Computed values

Q: What does LAK on r2SCAN geometries give for an O atom (bonded to 1 In, 1 Ga and 2 Zn; 3.11 Å from the defect) at interstitial H (charge -1; as a hydroxyl; nearest metals Ga at 2.2 Å, Zn at 2.4 Å, Ga at 2.4 Å, In at 2.9 Å and Ga at 3.0 Å) in InGaZnO4 in the amorphous phase (remark: such values missed their lab check; a learned potential made the glass; metals trap two of the electrons, and in HSE06 such forms are almost never as stable as charge +1; includes a lasting rearrangement of the glass; the sign means little, as η is near 1)?
A: The ¹⁷O quadrupole coupling constant (C_Q) is -2.51 MHz.